Calculated properties

Calculations on Ta(CH3OH)(CH3O)4(NH)* on the N-terminated ε-TaN(10-11) surface with r2SCAN+rVV10//rev-vdW-DF2 (remark: the same calculation in rev-vdW-DF2 missed its lab check; some starts fell apart, so it may be short-lived) yield a formation energy w.r.t. Ta(s) + CH4(g) + H2O(g) + NH3(g) + H2(g) of -2.64 eV.
Calculations on Cl loss from adsorbed RhCl3 to give RhCl2* and Cl* on the Al/Rh termination of RhAl(110) in the presence of preadsorbed Rh (15.8 atoms nm⁻²) (surface cell area 1.01 nm²) with harmonic transition-state theory on rev-vdW-DF2 (remark: this method missed its lab check on clean surfaces' barriers; the surface itself rearranges; it may split as it lands; may be too fast, as any rise to the separated fragments isn't counted) yield a log10 k_fwd (s⁻¹) at 200 °C of 10.7, a log10 k_fwd (s⁻¹) at 300 °C of 11.1 and a log10 k_fwd (s⁻¹) at 400 °C of 11.3.
Calculations on gaseous Sn(hmds)2 (name: bis(bis(trimethylsilyl)amido)tin) with binary-encounter-Bethe (BEB) theory on G0W0 levels//ωB97X-D3(BJ) (remark: not checked against measurements) yield a Maxwellian electron-impact ionization rate coefficient at T_e = 2 eV of 1.9e-15 m³/s, a Maxwellian electron-impact ionization rate coefficient at T_e = 3 eV of 1.4e-14 m³/s, a Maxwellian electron-impact ionization rate coefficient at T_e = 5 eV of 9.1e-14 m³/s and a Maxwellian electron-impact ionization rate coefficient at T_e = 10 eV of 4.6e-13 m³/s.
Calculations on a Pca2_1 Hf0.5Zr0.5O2 (101) slab in vacuum (8 cation layers) (both faces modified, each with 3 × (2 F replacing one O) per 37 Å² cell, Hf and Zr occupying alternate planes, polar along c) with PBEsol on r2SCAN+rVV10 geometries (remark: not checked against measurements; includes the effect of the field from its faces' net charge; it may have no barrier to the lower form; only metastable) yield a surface excess energy per unit area, averaged over the top and bottom surfaces and referenced to the crystal and free HF and H2O at 0 K of -0.784 J/m2 and a relative energy ΔE with the bulk m-phase (P21/c) and isolated HF and H2O at 0 K as reference states of -169.8 meV per cation.
With LAK on r2SCAN geometries, we obtain for an O atom (neighbours Ga at 1.86 Å (which has 3 O), In at 2.13 Å (5 O), In at 2.21 Å (5 O); 1.88 Å from the defect) at an O vacancy with one H 3.6 Å away (charge -1; as H on metal; the missing O was bonded to 3 In and 1 Ga; the metals nearest to the vacant site are Ga at 1.3 Å, In at 1.7 Å, In at 2.6 Å, In at 2.6 Å and In at 3.7 Å) in amorphous In-Ga oxide (In:Ga = 3:1) (remark: such values missed their lab check; a learned potential made the glass; metals trap two of the electrons, and in HSE06 such forms are almost never as stable as charge +1; the sign means little, as η is near 1) a ¹⁷O quadrupole coupling constant (C_Q) of 3.71 MHz and a η (EFG) of 0.95.
Calculations on the O recoil in IGZO (InGaZnO4) (layered, Ga/Zn ordering, b < a < c, PKA with 1 Ga and 3 In nearest neighbours, 182 atoms at 0 K, fired in the [-0.05 1 0.05] direction, 39° from the closest bond, track passing 0.5 Å from the O atom 3.3 Å ahead, one simulation of a 15.7 eV kick) with r2SCAN molecular dynamics yield a final PKA distance d_final from its starting site of 4.3 Å.
With HSE06 ΔSCF on r2SCAN+rVV10 geometries, we obtain for a surface Zn atom (bonded to 2 F and O, and to S of the adsorbate; 0.2 Å below the adsorbate-free surface's top heavy atom) beside intact adsorbed EtSH on wurtzite ZnO(10-10) face after fluorination to 11.9 F atoms per nm² (adsorption density 0.75 nm⁻²) (remark: its lab check passed, but had no case like this; the surface is metastable, as it has a lower form; a bond of the surface opens) a Zn 2p3/2 CLS relative to the substrate component of 0.85 eV.
With RPBE, we obtain for in-plane migration of the substitutional Zn plus Ru-site vacancy pair along the Σ3 (112)[1-10] symmetric tilt boundary of RuAl with the CsCl structure (remark: not checked against measurements) an energy of the defect at the boundary minus that of the same defect in bulk RuAl of -0.65 eV.
With r2SCAN, we obtain for the Cl_O defect in a-In-Ga-Zn-O with a cation ratio of In:Ga:Zn = 1:1:4 (remark: a learned potential made the glass; not checked against measurements; the sites that gave a value needn't be typical) a standard deviation over sites of the Fermi level, counted upwards from the conduction band minimum, at which the ion takes two electrons and parts into a neutral O vacancy and a distant ion (charge +1) of 0.21 eV.
With PBEsol, we obtain for a 5-atom Nb cluster on Rh(111) (lowest heaped or upright form) a closest Nb···Nb contact within the cluster of 2.58 Å, a distance to the nearest surface Rh atom of 2.46 Å, a net Bader charge of the cluster of 2.76 e, a μ_spin(cluster), Hirshfeld of 0.0 Bohr magnetons and a metal–support adhesion energy of the whole cluster, with the free cluster held in its adsorbed shape (positive if bound) of 18.59 eV.
Calculations on Ti/graphene (single adatom) at 1.5% biaxial tension with transition-state theory on PBEsol (remark: the same calculation in r2SCAN+rVV10 missed its lab check on barriers; a closer site of lower spin may have been missed; the prefactor is assumed, and may be tenfold off) yield a single-path hopping rate in the most favourable direction at 25 °C of 7.0 s⁻¹, a single-path hopping rate in the most favourable direction at 100 °C of 2200 s⁻¹, a single-path hopping rate in the most favourable direction at 250 °C of 1.7e+06 s⁻¹ and a single-path hopping rate in the most favourable direction at 400 °C of 7.1e+07 s⁻¹.
With r2SCAN+rVV10, we obtain for the band of the antisymmetric deformation of CH3 bonded to N (mixed with the antisymmetric deformation of CH3 bonded to C; 2 modes per cell) at the reacting site after the step Ge-H* + Hf(NEtMe)4 → Ge-NEtMe* + HfH(NEtMe)3 on Ge(100)-(2×1) with the dangling bond of each dimer atom saturated by H (cell area 1.3 nm²) (remark: the product may have lower forms) a weight of the assigned motion in the band of 68 %.
With LDA, we obtain for Al,F-codoped polar orthorhombic Hf0.5Zr0.5O2 (Pca2₁) with Al on 6.25% of cation sites and F on 3.12% of anion sites (zero external stress, single Hf15Zr15Al2O62F2 SQS cell, concerted ferroelectric switching via tetragonal geometry) (remark: not checked against measurements; the tetragonal structure is distorted) a polarization reversal barrier of 56.1 meV per formula unit, an E_reversed − E_initial (dopants fixed in place) of 19.9 meV per formula unit and a spontaneous polarization P_s (half the switched charge along c) of 51.2 μC/cm².
With r2SCAN ΔSCF on r2SCAN+rVV10 geometries, we obtain for a surface Pt atom (bonded to 9 Pt, and to Ru of the adsorbate; 0.8 Å below the adsorbate-free surface's top heavy atom) beside the adsorbed product of the step RuCp2 → C10H9Ru* + H* (RuCp2 dissociates at a C-H bond of a ring) on 0.25 ML O(fcc)/Pt(111)-(2×2) (adsorption density 0.94 nm⁻²) (remark: its lab check passed, but had no case like this; the program warned about the relaxation's electronic state; the product may have lower forms) a Pt 4f7/2 core-level binding energy (CLBE, Fermi-level reference, aligned to one measured peak) of 70.83 eV, a Pt 4f7/2 CLS relative to the substrate component of -0.23 eV, an initial-state contribution to the Pt 4f7/2 core-level shift relative to the substrate peak of -0.30 eV and a ΔBE_final(Pt 4f7/2) vs. substrate peak of 0.07 eV.
With DD-r2SCAN, we obtain for a zirconium–hydrogen defect pair (Zr_Si–H_i) in low quartz (silica) (total magnetic moment 1 μB for q = 0 and 0 μB for q = -1, metastable configuration at q = -1) (remark: one charge is never the lowest (negative U); one vibration describes it poorly; such values missed their lab check) a dimensionless Huang–Rhys coupling constant S for the defect relaxing in charge state 0 from its charge -1 geometry of 70, a 1D effective phonon energy ħΩ, charge 0, 0/-1 CCD of 45 meV, a dimensionless Huang–Rhys coupling constant S for the defect relaxing in charge state -1 from its charge 0 geometry of 67, a 1D effective phonon energy ħΩ, charge -1, 0/-1 CCD of 42 meV and a PL band width W(0 K) for hole capture by the -1 state of 0.54 eV.
Calculations on an O atom (bonded to 3 Ga; 2.98 Å from the defect) at interstitial H (charge +1; as a hydroxyl; nearest metals Ga at 2.3 Å, Ga at 2.6 Å, Ga at 2.7 Å, Ga at 3.1 Å and Ga at 3.3 Å) in a-GaZnO (Ga:Zn = 2:1) with r2SCAN (remark: not checked against measurements; a learned potential made the glass; includes a lasting rearrangement of the glass; without the cell's charged background, about 0.2 eV higher per unit of positive charge; with the core hole its sign may differ) yield an O 1s BE shift (initial state only) vs. mean O BE of the defect-free film of 0.88 eV and an initial-state ΔBE(O 1s) vs. the same atom without the defect of 0.18 eV.
With B2GP-PLYP-D3(BJ)//ωB97X-D3(BJ), we obtain for the gas-phase dissociation BCl2(hmds) → BCl(hmds) + Cl (hmds: bis(trimethylsilyl)amido) (remark: not checked against measurements) a BDE(0 K) of 4.88 eV.
With collision-limit rate theory on ωB97M-V//ωB97X-D3(BJ), we obtain for the gas-phase ligand exchange HfH3Cl + SiH4 → HfH4 + SiH3Cl (remark: not checked against measurements; no saddle was found, and the real rate may be far lower) a log₁₀ of an upper limit to the reaction efficiency per collision at 100 °C in the high-pressure limit of -19.2, a log₁₀ of an upper limit to the reaction efficiency per collision at 200 °C in the high-pressure limit of -15.2, a log₁₀ of an upper limit to the reaction efficiency per collision at 300 °C in the high-pressure limit of -12.5 and a log₁₀ of an upper limit to the reaction efficiency per collision at 400 °C in the high-pressure limit of -10.7.
Calculations on MoOCl4* → MoCl4* + O* on the Si-terminated tetragonal MoSi2(112) surface with 3.2 N(CH3)2/nm² preadsorbed (surface cell area 1.24 nm²) with harmonic transition-state theory on r2SCAN+rVV10//rev-vdW-DF2 (remark: the same calculation in rev-vdW-DF2 missed its lab check on clean surfaces' barriers; only an estimate, as no saddle converged; may be too fast, as any rise to the separated fragments isn't counted) yield a log10 k_fwd (s⁻¹) at 200 °C of 8.9, a log10 k_fwd (s⁻¹) at 300 °C of 9.5, a log10 k_fwd (s⁻¹) at 400 °C of 9.9 and a log₁₀ of the reaction probability per gas-surface collision at 300 °C, without blocking by the layer of 0.0.
With binary-encounter-Bethe (BEB) theory on G0W0 levels//ωB97X-D3(BJ), we obtain for gaseous MoCl4(OEt) (name: tetrachloro(ethoxo)molybdenum) (remark: not checked against measurements) a 70 eV total electron ionisation (EI) cross-section of 26.1 Å², a 100 eV total electron ionisation (EI) cross-section of 25.2 Å², a 200 eV total electron ionisation (EI) cross-section of 19.8 Å², a 500 eV total electron ionisation (EI) cross-section of 11.5 Å² and a 1000 eV total electron ionisation (EI) cross-section of 6.96 Å².
With r2SCAN, we obtain for (10-10) cleavage of Al3Ni2 [#164] (Ni2Al3-type (D5₁₃), separation across a 1.16 Å interlayer gap, leaving Al outermost on one half and Ni plus Al outermost on the other) a decohesion energy without relaxation at a separation of 1.4 Å beyond the equilibrium interplanar spacing of 2.870 J/m2, a decohesion energy without relaxation at a separation of 1.9 Å beyond the equilibrium interplanar spacing of 3.498 J/m2, a decohesion energy without relaxation at a separation of 2.6 Å beyond the equilibrium interplanar spacing of 3.911 J/m2, a decohesion energy without relaxation at a separation of 3.6 Å beyond the equilibrium interplanar spacing of 4.163 J/m2 and an unrelaxed W_sep at large separation of 4.256 J/m2.
With LAK on r2SCAN geometries, we obtain for an In atom (bonded to 5 O at 2.11 to 2.23 Å) in a-InZnO (In:Zn = 2:1) (no defects, quench #3) (remark: such values missed their lab check, which had only other elements; a learned potential made the glass) a nuclear quadrupole interaction constant C_Q(¹¹⁵In) of 260 MHz.
With DLPNO-CCSD(T)/CBS//B3LYP-D4 plus ωB97M-V/SMD solvation, we obtain for Si–Si oxidation by ClO⁻(aq) in silicon modeled as the SiH(SiH3)(OH)-SiH3 cluster (3 further explicit waters, etchant at 1 mol/L, a second alternative to the lowest path found, multistep oxidation) (remark: this method missed its lab check; only the oxidant's O transfer was searched, and its Cl transfer may be much faster) a Gibbs free energy barrier at 25 °C (largest rise from the reactants or any preceding minimum) of 49.7 kJ/mol.
With r2SCAN, we obtain for P42/nmc tetragonal Hf0.5Zr0.5O2 containing 6.25% tin on the metal sites (Hf15Zr15Sn2O64 SQS supercell, one configuration, matched to the polar phase's (001) plane at 0% biaxial strain, own lowest-energy orientation) (remark: the same calculation in r2SCAN+rVV10 missed its lab check) a relative energy with respect to the ferroelectric Pca2_1 film of 52.2 meV per formula unit.